Calculated properties

Calculations on FeNiSi (space group Pnma) with r2SCAN+rVV10 yield a shear modulus of 87 GPa and a Young's modulus of elasticity of 224 GPa.
With DFT-r2SCAN, we obtain for Hf₄ON (space group #14) a shear modulus of 117 GPa and a Young's modulus of elasticity of 291 GPa.